Simulation summary

Compound; Space group; Functional; Result
Cs₂IrCl₂F₄; I4/mmm, No. 139; HSE06 hybrid DFT; computed minimum direct energy gap 1.95 eV
C₂₀H₂₀CdN₂O₈; P1̄, No. 2; HSE06 hybrid DFT; "computed minimum direct energy gap 2.64 eV; computed energy gap including spin-orbit interaction 2.63 eV"
AlPaGeO₆; P3̄1c, No. 163; HSE06 hybrid DFT; "computed minimum direct energy gap 4.72 eV; computed energy gap including spin-orbit interaction 4.50 eV; computed minimum vertical band gap in the presence of SOC 4.57 eV"
AgAlSnTe₄; I4̄, No. 82; HSE06 hybrid DFT; "computed minimum direct energy gap 1.61 eV; computed energy gap including spin-orbit interaction 0.93 eV; computed minimum vertical band gap in the presence of SOC 1.33 eV"
K₄TeO₅; I4, No. 79; HSE06 hybrid DFT; "computed minimum direct energy gap 3.55 eV; computed energy gap including spin-orbit interaction 3.50 eV; computed minimum vertical band gap in the presence of SOC 3.55 eV"
Na₂Tl₂PdO₆; C2/m, No. 12; HSE06 hybrid DFT; "computed minimum direct energy gap 2.87 eV; computed energy gap including spin-orbit interaction 2.74 eV; computed minimum vertical band gap in the presence of SOC 2.87 eV"
Sr₂AlSiP; P2₁/m, No. 11; r2SCAN+rVV10; computed minimum direct energy gap 0.87 eV
NaCd₂AlSe₄; I4̄2m, No. 121; r2SCAN+rVV10; computed minimum direct energy gap 1.87 eV
zinc ultraphosphate; P2₁/c, No. 14; HSE06 hybrid DFT; "computed minimum direct energy gap 7.10 eV; computed energy gap including spin-orbit interaction 7.03 eV"
Li₇CoN₄; P4₂/nmc, No. 137; HSE06 hybrid DFT; "computed minimum direct energy gap 1.90 eV; computed energy gap including spin-orbit interaction 1.76 eV"
AsS₅Cl; P1, No. 1; HSE06 hybrid DFT; "computed minimum direct energy gap 3.20 eV; computed energy gap including spin-orbit interaction 2.92 eV"
SrAg₂S₂; P3̄m1, No. 164; GW (G0W0 from r2SCAN); "computed minimum direct energy gap 1.94 eV; spectral weight of the quasiparticle peak at the VBM 0.76; renormalisation factor Z at the conduction-band minimum 0.80; computed energy gap including spin-orbit interaction 1.93 eV; computed minimum vertical band gap in the presence of SOC 1.93 eV"
CdIrAsO₆; P3̄1c, No. 163; HSE06 hybrid DFT; computed minimum direct energy gap 1.17 eV
NaCa₂AcO₄; I4/mmm, No. 139; HSE06 hybrid DFT; "computed minimum direct energy gap 4.44 eV; computed energy gap including spin-orbit interaction 3.94 eV; computed minimum vertical band gap in the presence of SOC 3.98 eV"
Tl₂SnCl₅F; I4mm, No. 107; HSE06 hybrid DFT; "computed minimum direct energy gap 4.19 eV; computed energy gap including spin-orbit interaction 3.70 eV; computed minimum vertical band gap in the presence of SOC 4.19 eV"
AgScP2Se6; P-31c; HSE06 hybrid DFT; "computed minimum direct energy gap 2.46 eV; computed energy gap including spin-orbit interaction 2.38 eV"
C₂₄H₂₆N₄S₂; P1̄, No. 2; HSE06 hybrid DFT; "computed minimum direct energy gap 2.84 eV; computed energy gap including spin-orbit interaction 2.61 eV"
lithium monoarsenide; P2₁/c, No. 14; HSE06 hybrid DFT; "computed minimum direct energy gap 1.24 eV; computed energy gap including spin-orbit interaction 0.99 eV"
orthorhombic Cu₈GeS₆; -; HSE06 hybrid DFT; "computed minimum direct energy gap 1.81 eV; computed energy gap including spin-orbit interaction 1.80 eV"
Cs₃RbRe₂O₈; C2/m, No. 12; HSE06 hybrid DFT; computed minimum direct energy gap 2.25 eV
MgI₂·2H₂O; C2/m, No. 12; HSE06 hybrid DFT; "computed minimum direct energy gap 4.98 eV; computed energy gap including spin-orbit interaction 4.74 eV; computed minimum vertical band gap in the presence of SOC 4.74 eV"
weberite-type Na₂NiCrF₇; -; r2SCAN+U; computed minimum direct energy gap 4.02 eV
Li₃AlMo₂O₆(AsO₄)₂; P1̄, No. 2; HSE06 hybrid DFT; "computed minimum direct energy gap 4.49 eV; computed energy gap including spin-orbit interaction 4.48 eV"
MnSb₄S₇; C2/m, No. 12; r2SCAN+rVV10; "computed minimum direct energy gap 0.89 eV; computed energy gap including spin-orbit interaction 0.66 eV"